Task: estimate the PBEsol at r2SCAN's lattice result for a N-on-O substitution in zircon-type hafnium orthosilicate (charge -1, Cs symmetry, local vibrational mode: the 2nd highest of 2, in a phonon gap) (remark: its lab check passed, but had no case like this; may lie within the host's longitudinal optical band).
Answer: harmonic wavenumber ν̃ 682 cm^-1

Task: estimate the r2SCAN+rVV10 result for the band of the rock of CH2 bonded to C and N (mixed with the rock of CH3 bonded to C; rock of CH3 bonded to N; the higher in wavenumber of 2 such; one mode per cell) at the reacting site after the step O-H* + Hf(NEtMe)4 → O-Hf(NEtMe)3* + HNEtMe on silicon (100)-(2×1) surface with one OH group and one hydrogen atom per dimer and the groups lined up on one side of the row (1.2 nm² supercell) (remark: the product may have lower forms).
Answer: band position (harmonic approximation) 1158 cm^-1

Task: estimate the rev-vdW-DF2 result for the band of the bend of OH bonded to Si (mixed with the Si-O stretch of OH bonded to Si; motion of the slab's own bonds; the lower in wavenumber of 2 such; one mode per cell) at the reacting site before the step O-H* + SiH2I2 → O-SiH2I* + HI on a-SiO₂ surface at a coverage of 4.1 OH/nm² (1.5 nm² supercell) (remark: such values missed their lab check in r2SCAN+rVV10; one small patch, and a learned potential made the glass; less sure, as it couples to atoms that were held).
Answer: band position (harmonic approximation) 817 cm^-1

Q: What does DFT-r2SCAN give for a vacancy of C next to interstitial H in C [Fd-3m] (charge -1, C3v symmetry, local vibrational mode: the highest of 2, mainly a stretch of C-H)?
A: The harmonic wavenumber ν̃ is 3072 cm^-1, the harmonic frequency with the defect's H replaced by D is 2259 cm^-1 and the harmonic frequency with ¹³C replacing one ¹²C atom 1.07 Å from the defect's H is 3063 cm^-1.

Q: What does DFT-r2SCAN give for the complex formed by the H interstitial and a Si antisite on the C site in 4H-carborundum (4H polytype, charge +1, Cs symmetry, local vibrational mode: the 2nd highest of 3)?
A: The harmonic wavenumber ν̃ is 1045 cm^-1.

Task: estimate the DFT-PBEsol result for the band of the scissor of CH2 bonded to two C (one mode per cell) at the reacting site after the step N-H* + Si(nPr)Cl3 → N-Si(nPr)Cl2* + HCl on β-Si₃N₄(0001) covered with NH₂ (6.0 nm⁻²) and NH (6.0 nm⁻²) (1.5 nm² supercell) (remark: such values missed their lab check in r2SCAN+rVV10; the product may have lower forms).
Answer: band position (harmonic approximation) 1412 cm^-1

Q: What does HSE06 at r2SCAN's lattice give for the complex formed by a Si-on-Hf substitution and a Nb-on-Hf substitution in monoclinic hafnium dioxide (charge +1, C1 symmetry, local vibrational mode: the highest of 2, mainly a stretch of O-Si) (remark: its lab check passed, but had no case like this)?
A: The harmonic wavenumber ν̃ is 947 cm^-1.

Q: What does RPBE at r2SCAN's lattice give for Al on Zr's site next to interstitial H in monoclinic ZrO2 [P21/c] (charge -2, C1 symmetry, local vibrational mode: the 2nd highest of 3)?
A: The ω_harm (72-site cell, 1 k-point) is 1307 cm^-1.